First-principles data

compound	system	functional	remark	result
the aqueous cleavage of the Si-O bond of Si(CH3)F2-OSiH3 (a cluster model of a low-k organosilicate) by HF with H3O⁺	3 further explicit waters, etchant at 1 mol/L, its parts already together, associative path	ωB97M-V/SMD//B3LYP-D4	this method missed its lab check	Gibbs free energy of the reactant complex relative to the separated reactants at 25 °C 40.2 kJ/mol; ΔG_TS1 referenced to the separate reactants (Si–F bond making and H transfer, T = 25 °C) 63.3 kJ/mol; G_rel of the 1st intermediate (adduct, T = 25 °C, referenced to separated reactants) 58.3 kJ/mol; Gibbs free energy change from the isolated reactants to the second transition state (involving 2 H transfers) at 25 °C 59.6 kJ/mol; Gibbs free energy of the second intermediate (adduct) relative to the separated reactants at 25 °C 46.6 kJ/mol; G(TS3, Si-O breaking) − ΣG(isolated reactants) at 25 °C 53.7 kJ/mol
Ta-O bond breaking by HF2⁻(aq) in Ta2O5 modeled as a TaO(OH)2-OTaO(OH)2 cluster	explicit solvation +1 H₂O, etchant 1 mol·L⁻¹, initial binding of the incoming group at the metal	LC-ωPBE-D3(BJ)/SMD//B3LYP-D4	this method missed its lab check; includes the metal's uptake of water; the metal may hold too few waters; with so few waters the separated reactants lie too high, so the etchant seems too reactive; forms with a further bridge, which can be much lower, were left out	Gibbs free energy of the reactant complex relative to the separated reactants at 25 °C -11.2 kJ/mol; Gibbs free energy of the first transition state (Ta-F bond formation) relative to the separated reactants at 25 °C -7.0 kJ/mol; ΔG of the first intermediate (bond unbroken, new non-aqua ligand on the metal) vs. separated reactants at 25 °C -75.7 kJ/mol; G_rel of the second TS (H transfer and Ta–F bond formation, 25 °C, zero at the isolated reactants) -52.3 kJ/mol; ΔG of the second intermediate vs. separated reactants (bond intact, new ligand other than H2O on the metal, 25 °C) -124.1 kJ/mol; G(TS3, Ta-O breaking) − ΣG(isolated reactants) at 25 °C -61.1 kJ/mol
hydrolytic cleavage of the zirconium–oxygen bond of the ZrO2 model compound Zr(OH)3-OZr(OH)3 by H3O⁺ in aqueous acid	no additional explicit waters, 1 M etchant, hydrolysis path	PBE0-D3(BJ)/SMD//B3LYP-D4	this method missed its lab check; includes the metal's uptake of water; the metal may hold too few waters; with so few waters the separated reactants lie too high, so the etchant seems too reactive; forms with a further bridge, which can be much lower, were left out	Gibbs free energy of the reactant complex relative to the separated reactants at 25 °C -89.6 kJ/mol; Gibbs free energy of activation for Zr–O bond cleavage at 25 °C relative to the separated reactants -34.0 kJ/mol; relative free energy of the product complex (PC) at 25 °C, with the sum of the isolated reactants set to zero -39.8 kJ/mol
HCl-mediated Ga–O bond scission in the Ga2O3 model cluster Ga(OH)F(H2O)-OGa(OH)2(H2O) in water	3 additional explicit water molecules, 1 M preassociated etchant, incoming ligand binds to the metal first	ωB97M-V/SMD//B3LYP-D4	this method missed its lab check; includes the metal's uptake of water; the metal may hold too few waters; forms with a further bridge, which can be much lower, were left out	Gibbs free energy of the reactant complex relative to the separated reactants at 25 °C -60.8 kJ/mol; Gibbs free energy of the first transition state (Ga-Cl bond formation) relative to the separated reactants at 25 °C -28.1 kJ/mol; ΔG of the intermediate vs. separated reactants (bond intact, new ligand other than H2O on the metal, 25 °C) -62.4 kJ/mol; ΔG_TS2 relative to the free reactants (Ga-O breaking, T = 25 °C) -20.0 kJ/mol; relative free energy of the product complex (PC) at 25 °C, with the sum of the isolated reactants set to zero -41.7 kJ/mol
acid-hydrolytic rupture of the Si–N linkage of SiF3-N(SiH3)2 (a molecular model of silicon nitride) by H3O⁺ in aqueous media	no further explicit solvent waters, etchant at 1 M, associative pathway	ωB97M-V/SMD//B3LYP-D4	this method missed its lab check; with so few waters the separated reactants lie too high, so the etchant seems too reactive	Gibbs free energy of the reactant complex relative to the separated reactants at 25 °C 31.0 kJ/mol; Gibbs free energy of the first transition state (Si-O bond formation) relative to the separated reactants at 25 °C 51.2 kJ/mol; ΔGIM relative to the sum of the isolated reactants (adduct intermediate, T = 25 °C) 17.9 kJ/mol; Gibbs free energy of TS2 (Si–N bond cleavage with H transfer) relative to the separated reactants at 25 °C 93.8 kJ/mol; relative free energy of the product complex (PC) at 25 °C, with the sum of the isolated reactants set to zero -43.2 kJ/mol
aqueous-phase Ge–O bond scission by HF + H3O⁺ in the GeO2 model cluster Ge(OGeH3)2(OH)-OGeH3	reactants plus 3 explicit H2O, preformed etchant complex conc. 1 M, associative mechanism	ωB97M-V/C-PCM//B3LYP-D4	this method missed its lab check	Gibbs free energy of the reactant complex relative to the separated reactants at 25 °C 26.1 kJ/mol; free energy of activation from the separated reactants to the first transition state at 25 °C (Ge–F bond formation with 2 hydrogen transfers) 34.9 kJ/mol; ΔGIM relative to the sum of the isolated reactants (adduct intermediate, T = 25 °C) -0.1 kJ/mol; ΔG_TS2 relative to the free reactants (Ge-O breaking, T = 25 °C) 22.6 kJ/mol; relative free energy of the product complex (PC) at 25 °C, with the sum of the isolated reactants set to zero 15.4 kJ/mol
breaking of the Si-N bond by H2PO4⁻(aq) in SiN_x modeled as the cluster Si(NH2)F2-NHSiH3	microsolvated by 3 extra waters, 1 mol/L etchant, associative route	PBE0-D3(BJ)/SMD//B3LYP-D4	this method missed its lab check	Gibbs free energy of the reactant complex relative to the separated reactants at 25 °C 14.2 kJ/mol; ΔG_TS1 referenced to the separate reactants (Si–O bond making and H transfer, T = 25 °C) 35.3 kJ/mol; G_rel of the 1st intermediate (adduct, T = 25 °C, referenced to separated reactants) -33.0 kJ/mol; ΔG‡(TS2) with respect to the separated reactants for Si–O bond formation at 25 °C 2.1 kJ/mol; Gibbs free energy of the second intermediate (adduct) relative to the separated reactants at 25 °C -14.0 kJ/mol; Gibbs free energy change at 25 °C from the isolated reactants to the third transition state (transfer of hydrogen) -13.1 kJ/mol
wet hydrolysis step breaking the Si–C bond of Si(OH)3–CH2F, a low-k film cluster model with or without prior plasma exposure	3 additional explicit water molecules, pure water, associative mechanism	ωB97M-V/SMD//B3LYP-D4	this method missed its lab check	Gibbs free energy of the reactant complex relative to the separated reactants at 25 °C 10.4 kJ/mol; ΔGIM relative to the sum of the isolated reactants (adduct intermediate, T = 25 °C) 86.1 kJ/mol; ΔG(TS2) vs. separated reactants (Si–C scission, 2 H transfers, 25 °C) 177.4 kJ/mol; relative free energy of the product complex (PC) at 25 °C, with the sum of the isolated reactants set to zero -96.1 kJ/mol
HF-mediated Ge–Si bond scission in the SiGe model cluster Ge(SiH3)(OH)2-SiH3 in water	2 additional explicit water molecules, 1 M etchant, direct pathway without adduct formation	ωB97M-V/SMD//B3LYP-D4	this method missed its lab check	Gibbs free energy of the reactant complex relative to the separated reactants at 25 °C 20.3 kJ/mol; Gibbs energy of the first transition state relative to the separated reactants (Ge-F forms, Ge-Si breaks and 2 H transfers, 25 °C) 157.8 kJ/mol; ΔG(separated reactants → intermediate) at 25 °C, with the bond cleaved and a new substituent on the central atom 146.8 kJ/mol; Gibbs free energy change from the isolated reactants to the second transition state (involving 2 H transfers) at 25 °C 147.6 kJ/mol; relative free energy of the product complex (PC) at 25 °C, with the sum of the isolated reactants set to zero -22.7 kJ/mol
aqueous cleavage of the Si-P bond of SiH2(OH)-PH2 (a cluster model of phosphorus-doped silicon) by HF with H3O⁺	reactants plus 3 explicit H2O, preformed etchant complex conc. 1 M, associative mechanism	LC-ωPBE-D3(BJ)/SMD//B3LYP-D4	this method missed its lab check	Gibbs free energy of the reactant complex relative to the separated reactants at 25 °C 24.8 kJ/mol; free energy of activation from the separated reactants to the first transition state at 25 °C (Si–F bond formation with 2 hydrogen transfers) 50.8 kJ/mol; G_rel of the 1st intermediate (adduct, T = 25 °C, referenced to separated reactants) 16.4 kJ/mol; Gibbs free energy of the second transition state (H transfer) relative to the separated reactants at 25 °C 40.4 kJ/mol; Gibbs free energy of the second intermediate (adduct) relative to the separated reactants at 25 °C 2.8 kJ/mol; ΔG(separated reactants → adduct IM3) at 25 °C -7.7 kJ/mol
the aqueous oxidation of the Si-Si bond of SiH-Si at a corner of a ten-atom cage cut from silicon and capped with H, as on a (111) face (a cluster model of silicon) by H2SO5	3 further explicit waters, etchant at 1 mol/L, its parts already together, one-step oxidation	PBE0-D3(BJ)/SMD//B3LYP-D4	this method missed its lab check	Gibbs free energy of the reactant complex relative to the separated reactants at 25 °C 28.0 kJ/mol; activation Gibbs energy ΔG‡ with respect to separated reactants, 2 Si–O bonds forming as Si–Si and O–O bonds break, with 2 H transfers, 25 °C 124.9 kJ/mol; relative free energy of the product complex (PC) at 25 °C, with the sum of the isolated reactants set to zero -417.0 kJ/mol
reaction in water in which HF and H3O⁺ jointly split the Ge–N bond of a GeF3-NH2 cluster mimicking an oxidized germanium nitride surface	reactants plus 3 explicit H2O, preformed etchant complex conc. 1 M, associative mechanism	ωB97M-V/SMD//B3LYP-D4	this method missed its lab check	Gibbs free energy of the reactant complex relative to the separated reactants at 25 °C 27.7 kJ/mol; ΔG_TS1 referenced to the separate reactants (Ge–F bond making and H transfer, T = 25 °C) 28.6 kJ/mol; G_rel of the 1st intermediate (adduct, T = 25 °C, referenced to separated reactants) -8.1 kJ/mol; Gibbs free energy of the second intermediate (adduct) relative to the separated reactants at 25 °C -51.9 kJ/mol; Gibbs energy at 25 °C of the third activated complex (formation of the Ge–O bond and transfer of hydrogen) taking the separated reactants as zero -47.0 kJ/mol; ΔG(separated reactants → adduct IM3) at 25 °C -92.5 kJ/mol
aqueous-phase Si–Ge bond scission by HF + H3O⁺ in the SiGe model cluster SiH(OH)2-GeH3	reactants plus 3 explicit H2O, preformed etchant complex conc. 1 M, associative mechanism	LC-ωPBE-D3(BJ)/SMD//B3LYP-D4	this method missed its lab check	Gibbs free energy of the reactant complex relative to the separated reactants at 25 °C 25.4 kJ/mol; ΔG_TS1 referenced to the separate reactants (Si–F bond making and H transfer, T = 25 °C) 74.9 kJ/mol; G_rel of the 1st intermediate (adduct, T = 25 °C, referenced to separated reactants) 55.1 kJ/mol; ΔG_TS2 relative to the free reactants (Si-Ge breaking, T = 25 °C) 97.2 kJ/mol; Gibbs free energy of the second intermediate (bond cleaved, new group on the central atom) relative to the separated reactants at 25 °C 79.2 kJ/mol; relative free energy of the product complex (PC) at 25 °C, with the sum of the isolated reactants set to zero -85.3 kJ/mol
Si-O bond breaking by HF2⁻(aq) in SiO2 modeled as a Si(OH)3-OSiH3 cluster	microsolvated by 6 extra waters, 1 mol/L etchant, associative route	PBE0-D3(BJ)/SMD//B3LYP-D4	this method missed its lab check	Gibbs free energy of the reactant complex relative to the separated reactants at 25 °C 1.0 kJ/mol; Gibbs free energy of the first transition state (Si-F bond formation) relative to the separated reactants at 25 °C 54.6 kJ/mol; ΔGIM relative to the sum of the isolated reactants (adduct intermediate, T = 25 °C) 31.8 kJ/mol; Gibbs free energy of TS2 (Si–O bond cleavage with H transfer) relative to the separated reactants at 25 °C 51.7 kJ/mol; relative free energy of the product complex (PC) at 25 °C, with the sum of the isolated reactants set to zero 8.1 kJ/mol
breaking of the Si-N bond by H2PO4⁻(aq) in SiN_x modeled as the cluster Si(NH2)2(OH)-N(SiH3)2	microsolvated by 3 extra waters, 1 mol/L etchant, associative route	r²SCAN-D4/SMD//B3LYP-D4	this method missed its lab check	Gibbs free energy of the reactant complex relative to the separated reactants at 25 °C -6.4 kJ/mol; Gibbs free energy of the first transition state (Si-O bond formation) relative to the separated reactants at 25 °C 27.1 kJ/mol; G_rel of the 1st intermediate (adduct, T = 25 °C, referenced to separated reactants) 20.4 kJ/mol; Gibbs free energy of the second transition state (H transfer) relative to the separated reactants at 25 °C 17.4 kJ/mol; Gibbs free energy of the second intermediate (adduct) relative to the separated reactants at 25 °C -21.8 kJ/mol; Gibbs free energy change at 25 °C from the isolated reactants to the third transition state (transfer of hydrogen) -1.6 kJ/mol
the aqueous cleavage of the Si-Cl bond of Si(SiH3)3-Cl (a cluster model of silicon after a halogen's etch) by HF	6 further explicit waters, etchant at 1 mol/L, associative path	ωB97M-V/C-PCM//B3LYP-D4	this method missed its lab check	Gibbs free energy of the reactant complex relative to the separated reactants at 25 °C 34.0 kJ/mol; ΔGIM relative to the sum of the isolated reactants (adduct intermediate, T = 25 °C) 10.3 kJ/mol; relative free energy of the product complex (PC) at 25 °C, with the sum of the isolated reactants set to zero -4.9 kJ/mol